DFT results

| Compound | Space group | System | Functional | Remark | Result |
|---|---|---|---|---|---|
| Rh2As | Pnma | interstitial P | r2SCAN meta-GGA | - | partial atomic volume of a single added P atom 30.0 Å3; net spin moment change of the simulation cell after inserting one phosphorus atom 0.00 μ_B |
| TaMoN | P4/nmm | (001) surface | the study of adsorption in BEEF-vdW (on RPBE's structures) | - | BEEF-vdW error estimate for E_ads(O) 0.40 eV |
| manganese silicide (Mn2Si) | Pnma | - | r2SCAN meta-GGA | - | maximum magnetic moment on an individual atom 3.03 μ_B; magnetization 1.72 T; abs((N_↑ − N_↓)/(N_↑ + N_↓)) at E_F 35 %; energy of the lowest non-ferromagnetic order relative to the ferromagnetic state 11 meV per magnetic atom |
| Y12Cu5In intermetallic | Immm | - | r2SCAN meta-GGA | - | volume per atom 26.0 Å3/atom |
| yttrium gallium sulfide (YGaS3) | Ama2 | - | r²SCAN+rVV10 | - | volume per atom 25.3 Å3/atom |
| melilite-type Ba2CuGe2O7 | - | - | HSE06 hybrid DFT | - | computed electronic band gap 3.92 eV |
| La2FeCrO6 | P21/c | - | r²SCAN+U | - | mass density 6.65 g/cm3; energy above the convex hull of competing phases 9 meV per atom |
| cadmium indium bromide (CdIn2Br4) | Pbam | (101) slab | r2SCAN meta-GGA | - | surface energy 0.13 J/m2 |
| Heusler YbAu2In | - | (331) slab | DFT (PBEsol) | - | surface energy 0.97 J/m2 |
| zirconium aluminum nitride (Zr3AlN) | Cmcm | (011) slab | r²SCAN+rVV10 | - | surface energy 2.14 J/m2 |
| barium copper thorium sulfide (Ba2Cu2ThS5) | C2/m | - | r²SCAN+rVV10 | - | mass density 5.59 g/cm3; energy above the convex hull of competing phases -42 meV per atom; cohesive energy E_c 5.26 eV atom⁻¹ |
| ordered CdSe0.5S0.5 | P3m1 | - | r2SCAN meta-GGA | - | magnetic moment 0.00 Bohr magnetons per atom |
| ordered Mg0.5Cd0.5O | R-3m | - | DD-RSH-CAM with spin-orbit coupling | - | computed excess of the smallest direct bandgap over the fundamental bandgap at the DD-RSH-CAM level 0.51 eV |
| Ni2ZnGa intermetallic | Fm-3m | - | r2SCAN meta-GGA | - | bulk modulus K 175 GPa |
| YScFe4 | F-43m | - | r2SCAN meta-GGA | - | volume per atom 15.6 Å3/atom |
| Nb4B3C2 | Cmcm | (010) slab, sites: 1 | RPA, on RPBE's structures | - | E_ads(H) from the RPA 0.31 eV |
| LuNiBC | P4/nmm | (112) slab, no spin | r2SCAN meta-GGA | - | surface energy 2.17 J/m2 |
| Sb2OSe2 | C2/m | - | r²SCAN+rVV10 | - | volume per atom 23.9 Å3/atom |
| PdSO3 | P21/m | - | r²SCAN+rVV10 | - | magnetic moment 0.00 Bohr magnetons per atom |
| Mo24GaSi7 | Im-3 | - | r2SCAN meta-GGA | - | E_form -0.31 eV atom⁻¹ |
| scandium vanadium boride (Sc7VB16) | P6/mmm | isolated V impurity | r2SCAN meta-GGA | - | dopant solution energy -2.21 eV; E_sol(dopant) at the solubility limit 0.34 eV; dopant relaxation volume -7.4 Å3 |
| Ti4TaV | C2/m | (010) surface, slab: large | RPBE | relaxed again into space group P2_1/m | E_ads(O) from RPBE -2.973 eV |
| thallium magnesium chloride (Tl2Mg3Cl8) | C2/m | - | HSE06 hybrid DFT | - | computed electronic band gap 5.12 eV |
| ruthenium germanide (Ru3Ge) | P4/mmm | - | DFT (PBEsol) | - | E_form 0.00 eV atom⁻¹ |